Relaxed structures from a DFT study of interstitial H in amorphous Sn-Zn oxide (Sn:Zn = 1:1)

They can include metastable forms and reference structures, such as a clean host or a free molecule. Learned potentials proposed many of the starting structures, and made any amorphous part.

A periodic cell (HO93Sn31Zn31, charge +1), relaxed in r2SCAN:
156
Lattice="12.5243 0 0 0 12.5243 0 0 0 12.5243" pbc="T T T"
Sn 11.834 5.865 0.02
O 0.969 12.151 0.047
Sn 5.955 1.858 0.134
O 7.811 3.057 0.141
Zn 4.863 5.527 0.085
O 0.972 6.916 0.222
Zn 1.102 10.221 0.213
Sn 4.194 8.723 0.29
Zn 8.284 11.514 0.339
O 9.875 0.209 0.422
O 3.939 1.367 0.43
O 6.18 8.835 0.41
O 1.457 2.229 0.935
O 10.878 7.489 0.875
Zn 2.427 0.357 1.104
Sn 3.24 3.177 1.157
O 5.246 3.751 1.192
O 4.016 6.938 1.246
O 12.225 4.838 1.642
Zn 2.034 6.258 1.612
Sn 12.343 2.923 1.887
Zn 8.504 3.74 1.879
Sn 9.034 7.32 1.899
Zn 11.668 8.98 1.871
O 10.219 2.614 1.951
O 6.421 1.611 2.109
O 0.775 9.884 2.069
O 7.873 10.828 2.114
Zn 6.395 9.511 2.237
O 4.286 9.552 2.203
O 9.336 5.441 2.262
Sn 10.213 0.657 2.367
O 2.457 4.556 2.372
O 12.195 0.925 2.578
O 7.233 7.731 2.733
O 10.866 11.28 2.664
O 9.962 8.857 2.801
O 2.333 11.987 2.828
Zn 6.831 12.516 2.955
O 3.74 2.388 3.143
Zn 4.096 7.535 3.132
O 2.171 7.343 3.208
Sn 0.364 11.51 3.191
Sn 5.72 3.193 3.306
O 8.69 0.316 3.575
O 7.584 3.916 3.588
Sn 9.205 10.483 3.67
Sn 3.748 10.871 3.734
O 0.434 3.229 3.827
O 5.716 11.183 3.777
Sn 2.661 3.827 4.244
Zn 9.062 5.044 4.257
O 4.603 4.582 4.384
O 0.064 9.872 4.525
O 9.118 6.985 4.634
O 12.124 7.02 4.676
O 5.173 7.551 4.672
Sn 1.251 8.216 4.66
Zn 12.469 4.988 4.752
Sn 7.197 7.671 4.781
O 2.942 9.452 4.83
O 7.806 9.587 4.825
O 5.961 2.062 4.975
Zn 12.267 1.824 5.115
O 0.238 12.411 5.07
Zn 4.254 1.342 5.317
O 1.796 5.239 5.311
O 9.999 11.424 5.272
O 3.639 12.087 5.385
Zn 9.027 0.625 5.546
O 10.638 4.951 5.607
Zn 6.47 10.808 5.603
O 10.351 1.944 5.787
O 2.696 2.438 5.757
Zn 5.107 5.594 5.944
Sn 10.624 7.138 6.023
Sn 11.688 10.804 6.099
O 6.958 6.272 6.18
Zn 3.975 8.366 6.21
Zn 1.955 12.104 6.183
O 7.334 12.455 6.192
Zn 6.906 2.87 6.404
O 1.851 7.835 6.545
O 10.607 9.12 6.488
O 0.121 3.132 6.57
O 5.566 9.447 6.666
Sn 10.698 3.483 7.109
Zn 2.076 5.913 7.097
O 0.964 10.572 7.117
O 8.596 3.735 7.346
O 3.995 6.582 7.282
O 5.896 4.323 7.368
O 9.238 6.759 7.51
Sn 1.826 2.58 7.6
O 1.228 0.656 7.674
O 11.927 7.165 7.744
Zn 0.745 8.587 7.924
Sn 7.56 5.615 8.037
O 7.873 10.386 7.98
O 11.169 11.385 8.016
O 6.556 1.795 8.125
Zn 9.685 9.839 8.079
Sn 7.173 12.349 8.163
O 3.719 2.136 8.345
O 1.786 4.425 8.351
Sn 6.176 9.382 8.546
O 11.204 2.282 8.754
O 10.889 4.792 8.797
Zn 8.297 2.49 8.94
O 6.314 7.196 8.913
Sn 0.654 11.625 8.893
Zn 10.59 0.471 9.014
Sn 5.302 3.222 9.014
O 4.13 8.928 9.023
O 8.717 0.551 9.124
Sn 10.495 6.754 9.131
O 5.673 11.417 9.115
Sn 4.262 6.8 9.28
O 7.053 4.156 9.644
O 9.96 8.687 9.596
O 1.139 9.634 9.571
O 4.241 4.796 9.743
O 2.3 6.594 9.848
O 2.528 11.971 9.796
O 8.617 6.168 9.938
Zn 3.442 1.207 10.117
Sn 3.067 10.118 10.223
O 1.864 2.427 10.323
O 12.054 12.513 10.297
Sn 11.257 3.546 10.376
Sn 2.218 4.505 10.361
O 6.928 9.418 10.418
O 9.275 2.952 10.532
O 5.203 2.085 10.739
O 11.61 7.209 10.844
H 8.443 10.195 10.832
O 0.285 4.693 11.024
Zn 1.156 7.643 10.976
Zn 6.017 11.247 11.08
O 4.801 7.336 11.22
Sn 8.235 4.617 11.259
Sn 6.873 7.68 11.411
Zn 0.749 1.387 11.544
O 9.144 10.482 11.459
Sn 10.312 8.729 11.579
O 4.357 10.521 11.695
O 10.222 4.876 11.818
O 2.36 9.036 11.861
O 11.583 2.321 11.996
Zn 11.455 11.864 12.048
O 6.829 5.784 12.134
O 6.801 0.054 12.196
O 3.129 4.544 12.177
Zn 9.585 2.017 12.255
O 11.663 9.948 12.344
O 8.654 7.847 12.405

A periodic cell (HO93Sn31Zn31, charge +1), relaxed in HSE06:
156
Lattice="12.5243 0 0 0 12.5243 0 0 0 12.5243" pbc="T T T"
Sn 11.826 5.846 0.009
O 0.971 12.161 0.029
Sn 5.946 1.868 0.143
O 7.803 3.067 0.134
Zn 4.854 5.534 0.097
O 0.953 6.893 0.235
Zn 1.089 10.23 0.208
Sn 4.183 8.728 0.292
Zn 8.283 11.527 0.33
O 9.881 0.208 0.41
O 6.161 8.833 0.423
O 3.937 1.388 0.46
O 10.865 7.478 0.851
O 1.447 2.242 0.963
Zn 2.408 0.373 1.116
Sn 3.235 3.185 1.163
O 5.234 3.758 1.207
O 4.001 6.957 1.248
O 12.207 4.812 1.618
Zn 2.029 6.264 1.631
Zn 11.651 8.985 1.841
O 10.243 2.596 1.932
Sn 12.355 2.922 1.937
Zn 8.518 3.743 1.872
Sn 9.033 7.319 1.876
O 6.409 1.622 2.108
O 0.75 9.897 2.06
O 7.877 10.837 2.117
Zn 6.399 9.514 2.244
O 4.277 9.561 2.196
Sn 10.226 0.642 2.343
O 9.334 5.456 2.261
O 2.448 4.547 2.384
O 12.194 0.912 2.584
O 7.255 7.73 2.731
O 10.867 11.273 2.661
O 9.948 8.852 2.779
O 2.32 11.963 2.825
Zn 6.84 0.004 2.959
Zn 4.082 7.573 3.143
O 3.747 2.407 3.157
O 2.162 7.34 3.235
Sn 0.356 11.5 3.197
Sn 5.727 3.204 3.303
O 8.714 0.326 3.552
O 7.58 3.931 3.568
Sn 9.204 10.472 3.65
Sn 3.743 10.869 3.728
O 5.702 11.193 3.771
O 0.427 3.227 3.85
Zn 9.071 5.055 4.25
Sn 2.686 3.846 4.25
O 4.618 4.585 4.389
O 0.085 9.87 4.532
O 9.128 6.989 4.653
O 12.137 7.022 4.719
O 5.2 7.564 4.667
Sn 1.255 8.216 4.68
Zn 12.482 4.98 4.801
Sn 7.215 7.664 4.772
O 2.959 9.437 4.81
O 7.8 9.58 4.798
O 5.96 2.072 4.963
Zn 12.251 1.821 5.138
O 0.22 12.399 5.066
Zn 4.238 1.346 5.249
O 10.002 11.394 5.245
O 1.812 5.226 5.331
O 3.616 12.094 5.351
Zn 9.043 0.602 5.527
O 10.642 4.951 5.622
Zn 6.473 10.801 5.598
O 2.703 2.455 5.749
O 10.342 1.949 5.805
Zn 5.127 5.607 5.955
Sn 10.627 7.138 6.037
Sn 11.685 10.795 6.091
O 6.97 6.293 6.192
Zn 3.996 8.375 6.216
Zn 1.944 12.109 6.173
O 7.345 12.447 6.204
Zn 6.871 2.863 6.426
O 10.619 9.116 6.492
O 0.117 3.128 6.59
O 1.86 7.844 6.55
O 5.56 9.474 6.698
Sn 10.69 3.487 7.113
Zn 2.098 5.917 7.112
O 0.958 10.583 7.108
O 4.004 6.59 7.298
O 8.598 3.749 7.358
O 5.906 4.334 7.387
O 9.249 6.753 7.511
Sn 1.842 2.592 7.578
O 1.254 0.671 7.678
O 11.918 7.174 7.753
Zn 0.741 8.591 7.922
Sn 7.57 5.612 8.04
O 7.872 10.379 7.999
O 11.179 11.386 7.99
O 6.549 1.789 8.14
Zn 9.689 9.829 8.085
Sn 7.182 12.343 8.164
O 3.722 2.169 8.349
O 1.799 4.412 8.359
Sn 6.18 9.384 8.563
O 11.169 2.295 8.748
O 10.912 4.796 8.786
Zn 8.296 2.487 8.939
O 6.315 7.197 8.918
Sn 0.673 11.629 8.874
Zn 10.6 0.471 8.988
Sn 5.307 3.229 9.03
O 4.142 8.924 9.048
O 8.722 0.548 9.105
Sn 10.496 6.744 9.129
O 5.696 11.42 9.12
Sn 4.276 6.795 9.29
O 7.044 4.156 9.648
O 9.957 8.666 9.602
O 1.149 9.653 9.554
O 4.241 4.797 9.748
O 2.543 11.953 9.774
O 8.631 6.128 9.905
O 2.318 6.579 9.856
Zn 3.439 1.209 10.091
Sn 3.058 10.106 10.22
O 12.064 12.492 10.263
O 1.887 2.433 10.351
Sn 11.244 3.555 10.36
Sn 2.222 4.494 10.365
O 6.92 9.405 10.43
O 9.265 2.969 10.528
O 5.203 2.094 10.753
O 11.602 7.195 10.841
H 8.416 10.153 10.862
O 0.282 4.688 11.01
Zn 1.171 7.606 10.998
Zn 5.992 11.264 11.084
Sn 8.229 4.617 11.245
O 4.798 7.339 11.229
Sn 6.851 7.691 11.435
Zn 0.744 1.399 11.542
O 9.123 10.443 11.477
Sn 10.307 8.707 11.573
O 4.342 10.504 11.689
O 10.215 4.876 11.808
O 11.571 2.31 11.929
O 2.354 9.037 11.86
Zn 11.458 11.854 12.014
O 6.831 5.79 12.108
O 6.78 0.062 12.212
O 3.125 4.536 12.181
Zn 9.598 2.033 12.25
O 11.649 9.934 12.322
O 8.645 7.835 12.397

A periodic cell (HO93Sn31Zn31, charge -1), relaxed in r2SCAN:
156
Lattice="12.5243 0 0 0 12.5243 0 0 0 12.5243" pbc="T T T"
Sn 11.8 5.934 0.031
Sn 5.969 1.779 0.141
Zn 4.884 5.543 0.083
O 8.707 7.973 0.089
Zn 1.146 10.298 0.146
O 7.8 3.072 0.157
O 0.977 6.953 0.164
Sn 4.278 8.726 0.216
O 3.951 1.398 0.423
O 6.246 8.804 0.412
Zn 8.25 11.491 0.41
O 9.785 0.307 0.559
O 1.447 2.234 0.951
Sn 3.204 3.197 1.108
O 10.928 7.439 1.079
Zn 2.519 0.344 1.151
O 5.197 3.765 1.228
O 4.01 6.965 1.194
O 12.256 4.855 1.605
Zn 2.028 6.282 1.551
Sn 12.29 2.931 1.814
Zn 11.716 9.021 1.85
Zn 8.486 3.822 1.914
O 10.181 2.683 2.032
O 0.78 10.01 2.031
O 6.416 1.604 2.103
Sn 9.102 7.395 2.098
O 4.317 9.554 2.173
Zn 6.448 9.572 2.22
O 7.903 10.861 2.197
O 2.499 4.605 2.343
O 9.261 5.493 2.449
Sn 10.137 0.732 2.494
O 12.162 0.983 2.595
O 7.249 7.827 2.839
O 10.851 11.38 2.789
O 10.05 8.954 2.916
O 2.373 12.023 2.897
O 3.603 2.338 3.111
O 2.106 7.406 3.133
Zn 4.052 7.571 3.081
Sn 5.659 3.189 3.24
Sn 0.365 11.579 3.2
Zn 6.744 0.222 3.377
O 7.495 3.881 3.595
Sn 3.743 10.792 3.746
O 8.673 0.341 3.781
O 0.41 3.291 3.784
Sn 9.198 10.564 3.752
O 5.695 11.177 3.845
Sn 2.542 3.835 4.204
O 4.524 4.439 4.394
Zn 8.774 5.138 4.423
O 0.154 9.911 4.54
O 5.104 7.379 4.631
O 5.798 1.761 4.716
Zn 12.385 5.046 4.686
O 9.067 7.102 4.729
O 12.08 7.06 4.702
Sn 1.242 8.184 4.676
Zn 3.917 1.251 4.845
O 3.006 9.332 4.84
Sn 7.091 7.786 4.888
O 7.823 9.668 4.901
Zn 12.255 1.88 5.092
O 0.253 12.452 5.093
O 1.739 5.301 5.25
O 10.008 11.433 5.42
O 3.588 12.004 5.399
O 2.619 2.43 5.724
O 10.614 5.03 5.664
Zn 6.464 10.839 5.699
O 10.398 2.041 5.76
Zn 9.106 0.606 5.925
Zn 5.088 5.464 5.892
O 7.006 6.025 5.924
Sn 10.588 7.143 6.088
Sn 11.748 10.804 6.118
Zn 3.992 8.211 6.195
O 7.135 0.013 6.344
Zn 1.946 12.104 6.255
Zn 6.404 2.167 6.439
O 5.78 9.115 6.508
O 10.692 9.115 6.536
O 0.15 3.19 6.558
O 1.808 7.791 6.574
Sn 10.738 3.544 7.131
Zn 2.039 5.859 7.074
O 5.88 4.067 7.247
O 3.971 6.438 7.235
O 1.012 10.551 7.151
O 8.688 3.799 7.355
Sn 1.812 2.557 7.612
O 9.117 6.769 7.595
O 1.18 0.646 7.731
Sn 7.501 5.462 7.822
O 11.847 7.124 7.824
O 7.905 10.319 7.866
Zn 0.696 8.532 7.952
O 9.064 0.76 8.057
Zn 9.726 9.889 8.086
O 11.256 11.35 8.065
O 6.563 1.72 8.336
O 3.699 2.13 8.379
O 1.761 4.408 8.36
Sn 7.282 12.246 8.366
Sn 6.264 9.218 8.463
O 6.301 7.035 8.65
O 11.401 2.385 8.801
Zn 8.371 2.496 8.79
Zn 10.747 0.572 8.894
O 10.742 4.835 8.923
O 4.149 8.809 8.886
O 5.584 11.145 8.947
Sn 5.311 3.208 9.042
Sn 0.678 11.561 8.964
Sn 4.294 6.739 9.245
Sn 10.377 6.799 9.224
O 7.079 4.271 9.572
O 10.011 8.768 9.594
O 1.21 9.57 9.577
O 4.231 4.759 9.725
O 2.578 11.937 9.742
O 2.323 6.586 9.862
Sn 3.235 10.11 10.12
H 7.709 12.223 10.078
Zn 3.406 1.226 10.172
O 8.566 6.409 10.291
O 7.001 9.233 10.326
O 12.014 12.487 10.347
O 1.841 2.432 10.387
Sn 11.241 3.564 10.444
Sn 2.186 4.514 10.366
O 9.236 2.864 10.495
O 5.196 2.131 10.782
O 11.494 7.242 10.931
Zn 6.272 11.09 10.943
O 0.262 4.73 11.038
Zn 1.19 7.733 10.959
O 4.926 7.283 11.159
Sn 8.219 4.607 11.258
Sn 7.044 7.604 11.468
Zn 0.703 1.307 11.59
Sn 10.226 8.859 11.593
O 4.537 10.465 11.577
O 9.33 10.661 11.583
O 2.462 9.091 11.814
O 10.197 4.794 11.893
Zn 11.005 11.698 11.861
O 11.576 2.342 12.084
O 3.131 4.578 12.157
O 6.728 12.491 12.242
Zn 9.556 2.058 12.322
O 6.856 5.732 12.26
O 11.768 9.901 12.319
O 1.26 12.174 12.458

A periodic cell (HO93Sn31Zn31, charge -1), relaxed in HSE06:
156
Lattice="12.5243 0 0 0 12.5243 0 0 0 12.5243" pbc="T T T"
Sn 11.789 5.916 0.031
Sn 5.968 1.779 0.142
Zn 4.881 5.552 0.099
O 8.703 7.975 0.081
Zn 1.127 10.313 0.142
O 7.791 3.077 0.151
O 0.96 6.921 0.182
Sn 4.277 8.723 0.211
O 6.234 8.782 0.406
Zn 8.247 11.496 0.396
O 9.786 0.304 0.54
O 3.964 1.425 0.451
O 1.446 2.24 0.968
Sn 3.201 3.207 1.111
O 10.918 7.425 1.068
Zn 2.523 0.353 1.151
O 3.994 6.984 1.198
O 5.18 3.792 1.254
O 12.223 4.823 1.592
Zn 2.029 6.292 1.576
Sn 12.301 2.919 1.846
Zn 11.691 9.029 1.833
Zn 8.492 3.816 1.919
O 10.194 2.654 2.02
O 0.752 10.023 2.024
O 6.404 1.628 2.101
Sn 9.103 7.393 2.069
O 4.325 9.566 2.168
Zn 6.459 9.557 2.205
O 7.92 10.829 2.177
O 2.476 4.593 2.347
O 9.25 5.504 2.449
Sn 10.145 0.705 2.464
O 12.159 0.961 2.581
O 7.273 7.814 2.836
O 10.853 11.366 2.788
O 10.037 8.937 2.914
O 2.364 11.996 2.886
O 3.605 2.355 3.118
Zn 4.042 7.614 3.092
Sn 5.652 3.209 3.235
O 2.101 7.401 3.167
Sn 0.361 11.571 3.205
Zn 6.739 0.275 3.416
O 7.483 3.896 3.588
O 8.688 0.323 3.748
Sn 9.189 10.553 3.733
Sn 3.749 10.802 3.74
O 0.41 3.279 3.796
O 5.685 11.214 3.845
Sn 2.549 3.835 4.203
O 4.522 4.443 4.398
Zn 8.784 5.146 4.412
O 0.166 9.912 4.545
O 5.132 7.406 4.626
O 5.803 1.788 4.718
Zn 12.397 5.042 4.725
O 12.094 7.064 4.747
Sn 1.242 8.194 4.693
Zn 3.924 1.262 4.844
O 9.073 7.096 4.766
O 3.019 9.332 4.816
Sn 7.112 7.777 4.874
O 7.808 9.66 4.876
Zn 12.245 1.881 5.114
O 0.234 12.441 5.085
O 1.749 5.274 5.266
O 10.006 11.407 5.397
O 3.567 12.015 5.375
O 2.619 2.438 5.72
O 10.627 5.031 5.689
Zn 6.46 10.835 5.696
O 10.391 2.049 5.779
Zn 9.12 0.585 5.928
Zn 5.097 5.474 5.896
O 7.003 6.049 5.943
Sn 10.592 7.137 6.11
Sn 11.739 10.794 6.109
Zn 4.012 8.227 6.196
Zn 1.931 12.106 6.244
O 7.138 0.011 6.346
Zn 6.404 2.195 6.449
O 5.774 9.139 6.537
O 10.707 9.108 6.544
O 0.144 3.18 6.582
O 1.814 7.802 6.573
Sn 10.733 3.546 7.142
Zn 2.063 5.862 7.079
O 1.001 10.56 7.139
O 3.979 6.453 7.246
O 5.889 4.078 7.261
O 8.693 3.815 7.372
Sn 1.827 2.566 7.597
O 9.122 6.754 7.612
O 1.199 0.66 7.735
Sn 7.5 5.468 7.828
O 11.833 7.128 7.838
Zn 0.688 8.533 7.949
O 7.905 10.319 7.886
O 11.267 11.355 8.041
O 9.062 0.756 8.053
Zn 9.728 9.878 8.091
O 6.563 1.726 8.34
O 3.71 2.154 8.37
O 1.777 4.396 8.363
Sn 7.288 12.248 8.36
Sn 6.26 9.23 8.476
O 6.3 7.037 8.655
O 11.368 2.396 8.804
Zn 8.375 2.492 8.79
Zn 10.76 0.572 8.869
O 10.754 4.838 8.926
O 4.154 8.809 8.919
O 5.603 11.155 8.947
Sn 0.691 11.563 8.944
Sn 5.321 3.215 9.053
Sn 10.373 6.789 9.235
Sn 4.306 6.736 9.252
O 7.075 4.289 9.573
O 10.018 8.753 9.597
O 1.21 9.588 9.564
O 4.231 4.758 9.718
O 2.592 11.914 9.707
O 2.337 6.569 9.864
Zn 3.406 1.22 10.132
Sn 3.206 10.09 10.129
H 7.716 12.256 10.065
O 8.57 6.408 10.304
O 6.984 9.219 10.332
O 12.024 12.461 10.322
O 1.859 2.433 10.395
Sn 11.234 3.571 10.441
Sn 2.191 4.5 10.365
O 9.226 2.886 10.496
O 5.202 2.14 10.789
O 11.477 7.226 10.94
Zn 6.237 11.102 10.934
O 0.263 4.723 11.027
Zn 1.214 7.687 10.988
O 4.926 7.274 11.164
Sn 8.216 4.608 11.252
Sn 7.039 7.598 11.465
Zn 0.705 1.309 11.586
Sn 10.22 8.844 11.585
O 4.515 10.444 11.572
O 9.325 10.638 11.577
O 2.453 9.08 11.819
Zn 10.986 11.679 11.819
O 10.192 4.788 11.889
O 11.575 2.334 12.044
O 3.132 4.565 12.152
O 6.861 5.734 12.247
O 6.718 12.499 12.235
Zn 9.568 2.075 12.323
O 11.751 9.886 12.312
O 1.312 12.176 12.418

A periodic cell (HO93Sn31Zn31, charge +1), relaxed in r2SCAN:
156
Lattice="12.5243 0 0 0 12.5243 0 0 0 12.5243" pbc="T T T"
O 8.635 7.826 0.001
Zn 4.856 5.524 0.139
Sn 11.82 5.896 0.052
Sn 6.007 1.846 0.167
O 7.83 3.068 0.176
O 0.964 6.93 0.226
Zn 1.087 10.364 0.175
Sn 4.155 8.714 0.32
Zn 8.258 11.459 0.369
O 9.789 0.267 0.492
O 4.039 1.401 0.516
O 6.145 8.832 0.477
O 1.513 2.207 0.98
O 10.89 7.502 0.956
Zn 2.587 0.315 1.141
Sn 3.27 3.175 1.2
O 5.267 3.776 1.278
O 3.999 6.935 1.289
O 12.276 4.844 1.649
Zn 2.004 6.235 1.628
Sn 12.376 2.917 1.868
Zn 8.525 3.741 1.922
Zn 11.707 9.04 1.857
Sn 9.075 7.331 2.012
O 0.791 9.994 2.049
O 6.493 1.623 2.149
O 10.249 2.646 2.062
O 4.258 9.552 2.24
O 7.833 10.83 2.181
O 9.348 5.443 2.327
Zn 6.351 9.52 2.276
Sn 10.23 0.681 2.393
O 2.493 4.555 2.419
O 12.233 0.895 2.494
O 7.262 7.801 2.81
O 9.991 8.91 2.842
O 10.87 11.326 2.803
O 2.376 12.039 2.905
Zn 6.842 0 2.998
O 3.771 2.364 3.219
O 2.135 7.367 3.205
Zn 4.063 7.532 3.17
Sn 0.398 11.556 3.225
Sn 5.745 3.188 3.347
O 7.604 3.906 3.638
O 8.729 0.264 3.654
Sn 9.197 10.527 3.682
O 0.434 3.203 3.841
Sn 3.73 10.842 3.77
O 5.717 11.16 3.803
Sn 2.674 3.817 4.283
Zn 9.054 5.03 4.315
O 4.621 4.555 4.446
O 0.122 9.892 4.544
O 9.119 6.991 4.663
O 12.134 6.979 4.7
O 5.165 7.559 4.7
Sn 1.246 8.195 4.701
Zn 12.479 4.953 4.762
Sn 7.179 7.649 4.829
O 2.962 9.411 4.877
O 5.998 2.003 5
O 7.874 9.587 5.02
O 0.241 12.43 5.099
Zn 12.281 1.839 5.174
Zn 4.232 1.345 5.266
O 1.806 5.24 5.331
O 3.697 12.055 5.436
O 9.928 11.327 5.455
Zn 9.024 0.632 5.614
O 10.634 4.942 5.649
Zn 6.296 10.853 5.639
O 2.693 2.43 5.795
O 10.355 1.93 5.862
Zn 5.088 5.564 6.008
Sn 10.649 7.087 6.054
Sn 11.78 10.805 6.149
O 6.959 6.212 6.18
Zn 3.97 8.34 6.265
Zn 2.017 12.112 6.256
O 7.394 12.323 6.309
O 10.669 9.079 6.391
Zn 6.886 2.837 6.454
O 0.122 3.167 6.598
O 1.82 7.809 6.588
O 5.584 9.422 6.716
Zn 9.007 9.949 6.712
Zn 2.061 5.898 7.13
O 1.057 10.548 7.144
Sn 10.703 3.491 7.169
O 3.976 6.569 7.315
O 8.596 3.733 7.385
O 5.893 4.291 7.411
O 9.205 6.792 7.533
Sn 1.831 2.591 7.647
O 1.238 0.682 7.688
O 11.898 7.186 7.804
Zn 0.759 8.588 7.986
O 11.339 11.542 7.968
Sn 7.538 5.604 8.068
O 6.571 1.76 8.177
O 7.93 10.284 8.171
Sn 7.206 12.311 8.288
O 3.717 2.145 8.394
O 1.77 4.433 8.392
Sn 6.144 9.331 8.62
O 11.259 2.307 8.808
O 10.85 4.809 8.846
O 6.274 7.156 8.876
Sn 0.675 11.64 8.919
Zn 10.63 0.492 8.976
Zn 8.302 2.495 8.981
Sn 5.303 3.204 9.068
O 4.107 8.914 9.073
O 8.763 0.568 9.17
Sn 10.449 6.78 9.161
O 5.709 11.366 9.186
Sn 4.241 6.788 9.328
H 9.152 9.297 9.346
O 9.918 8.768 9.649
O 1.13 9.635 9.626
O 2.609 11.956 9.645
O 7.064 4.155 9.68
O 4.231 4.785 9.774
O 2.284 6.595 9.902
O 8.592 6.207 9.987
Zn 3.407 1.206 10.16
Sn 3.064 10.149 10.28
O 1.829 2.43 10.361
Sn 11.28 3.559 10.427
Sn 2.21 4.501 10.409
O 12.034 12.48 10.374
O 6.915 9.325 10.467
O 9.298 2.965 10.566
O 5.209 2.084 10.784
O 11.508 7.269 10.871
O 0.272 4.745 11.044
Zn 1.13 7.704 10.998
Zn 6.118 11.114 11.16
Sn 8.245 4.628 11.296
O 4.805 7.301 11.27
Sn 6.866 7.662 11.525
Zn 0.72 1.285 11.605
O 9.296 10.542 11.612
Sn 10.243 8.77 11.691
O 4.39 10.498 11.726
Zn 10.936 11.634 11.728
O 10.218 4.885 11.871
O 2.355 9.048 11.897
O 11.613 2.355 12.08
O 6.794 0.023 12.237
O 3.135 4.539 12.221
O 6.831 5.758 12.194
Zn 9.6 2.033 12.282
O 11.745 9.915 12.348
O 1.495 12.153 12.306

A periodic cell (HO93Sn31Zn31, charge +1), relaxed in HSE06:
156
Lattice="12.5243 0 0 0 12.5243 0 0 0 12.5243" pbc="T T T"
Sn 11.811 5.876 0.042
Sn 5.999 1.85 0.174
O 7.817 3.077 0.17
Zn 4.851 5.533 0.151
O 0.942 6.908 0.241
Zn 1.081 10.37 0.174
Sn 4.145 8.722 0.321
Zn 8.261 11.468 0.358
O 9.796 0.266 0.48
O 4.037 1.427 0.54
O 6.126 8.831 0.488
O 10.873 7.488 0.931
O 1.506 2.227 1.015
Zn 2.567 0.343 1.152
Sn 3.266 3.19 1.207
O 5.255 3.79 1.297
O 3.984 6.956 1.289
O 12.251 4.82 1.629
Zn 2 6.247 1.648
Zn 11.695 9.037 1.829
Sn 12.386 2.918 1.918
Zn 8.534 3.746 1.917
O 10.265 2.624 2.035
Sn 9.07 7.334 1.984
O 0.77 10 2.046
O 6.476 1.633 2.148
O 4.248 9.562 2.233
O 7.841 10.833 2.184
O 9.338 5.461 2.327
Zn 6.353 9.525 2.283
Sn 10.241 0.665 2.368
O 2.482 4.551 2.432
O 12.229 0.889 2.515
O 7.283 7.802 2.81
O 9.981 8.902 2.823
O 10.872 11.317 2.795
O 2.365 12.015 2.903
Zn 6.852 0.007 2.993
O 3.776 2.385 3.231
O 2.13 7.358 3.238
Zn 4.054 7.567 3.178
Sn 0.393 11.547 3.227
Sn 5.75 3.201 3.344
O 8.751 0.266 3.631
O 7.599 3.921 3.622
Sn 9.202 10.516 3.665
Sn 3.727 10.842 3.765
O 5.707 11.163 3.795
O 0.425 3.206 3.861
Sn 2.7 3.838 4.29
Zn 9.065 5.041 4.309
O 4.635 4.563 4.451
O 0.137 9.89 4.549
O 9.127 6.993 4.685
O 12.148 6.984 4.74
O 5.194 7.578 4.694
Sn 1.249 8.2 4.718
Zn 12.49 4.948 4.808
Sn 7.197 7.642 4.82
O 2.975 9.403 4.858
O 5.995 2.021 4.99
O 7.878 9.578 5.004
O 0.231 12.417 5.093
Zn 4.222 1.348 5.212
Zn 12.268 1.836 5.19
O 1.819 5.223 5.353
O 9.935 11.306 5.426
O 3.683 12.062 5.406
Zn 9.042 0.616 5.59
Zn 6.302 10.846 5.63
O 10.641 4.945 5.666
O 2.705 2.449 5.789
O 10.347 1.941 5.87
Zn 5.108 5.574 6.021
Sn 10.652 7.089 6.068
Sn 11.782 10.8 6.139
O 6.968 6.24 6.199
Zn 2.012 12.111 6.248
Zn 3.987 8.349 6.268
O 7.404 12.319 6.309
O 10.679 9.08 6.396
Zn 6.854 2.836 6.474
O 0.119 3.154 6.62
O 1.83 7.818 6.59
O 5.572 9.448 6.741
Zn 9.005 9.943 6.699
Zn 2.082 5.902 7.145
O 1.053 10.554 7.135
Sn 10.698 3.493 7.172
O 3.985 6.576 7.332
O 8.601 3.747 7.401
O 5.903 4.303 7.432
O 9.22 6.784 7.533
Sn 1.85 2.599 7.625
O 1.273 0.691 7.697
O 11.889 7.195 7.809
O 11.361 11.559 7.938
Zn 0.754 8.592 7.98
Sn 7.55 5.602 8.074
O 6.565 1.755 8.188
O 7.92 10.276 8.159
Sn 7.211 12.307 8.276
O 3.722 2.173 8.402
O 1.786 4.417 8.4
Sn 6.146 9.332 8.628
O 11.22 2.315 8.805
O 10.88 4.81 8.835
O 6.277 7.158 8.883
Sn 0.686 11.642 8.902
Zn 10.634 0.487 8.965
Zn 8.3 2.489 8.982
O 8.76 0.557 9.148
Sn 5.308 3.211 9.085
O 4.117 8.908 9.092
Sn 10.453 6.763 9.157
O 5.728 11.37 9.18
Sn 4.255 6.781 9.338
H 9.143 9.267 9.351
O 1.139 9.651 9.608
O 7.055 4.151 9.686
O 9.901 8.737 9.658
O 2.604 11.939 9.659
O 4.231 4.785 9.781
O 8.608 6.16 9.947
O 2.301 6.579 9.908
Zn 3.402 1.209 10.142
Sn 3.054 10.131 10.272
O 12.036 12.45 10.348
O 1.847 2.435 10.391
Sn 11.268 3.565 10.414
Sn 2.212 4.489 10.413
O 6.897 9.322 10.474
O 9.288 2.977 10.565
O 5.215 2.09 10.797
O 11.496 7.253 10.866
O 0.268 4.74 11.032
Zn 1.148 7.667 11.021
Zn 6.084 11.138 11.153
Sn 8.237 4.624 11.283
O 4.801 7.308 11.277
Sn 6.844 7.679 11.543
Zn 0.709 1.289 11.598
O 9.306 10.516 11.629
Sn 10.242 8.747 11.684
O 4.37 10.483 11.716
Zn 10.942 11.607 11.714
O 10.208 4.886 11.86
O 2.351 9.046 11.893
O 11.606 2.351 12.023
O 3.132 4.534 12.224
O 6.834 5.771 12.164
O 6.773 0.024 12.256
Zn 9.617 2.052 12.287
O 11.745 9.883 12.331
O 1.464 12.17 12.333
O 8.624 7.825 12.514
